Computed values

At the r²SCAN level, RbMoSbO6 in Ima2 shows a LTC in the direction of easiest heat flow at 300 K from the phonon Boltzmann equation at the r2SCAN level of 2.37 W/(m K). According to r²SCAN+rVV10, Cd3Te2S in Cmc2_1 (temperature: 300) has a LTC in the direction of easiest heat flow at 300 K from the phonon Boltzmann equation at the r2SCAN level of 3.17 W/(m K), a r2SCAN-BTE orientationally averaged lattice thermal conductivity at 300 K in the isotopically pure limit of 2.99 W/(m K), a τ_4ph⁻¹/τ_tot⁻¹ for heat-carrying modes (r2SCAN-BTE, T = 300 K) of 27.6 %, a Λ_50 at 300 K (phonon BTE, r2SCAN) of 141.8 nm, a lattice thermal conductivity along the a axis at 300 K from the Boltzmann transport equation with r2SCAN of 2.85 W/(m K) and a lattice thermal conductivity along the b axis at 300 K (BTE, r2SCAN) of 2.87 W/(m K).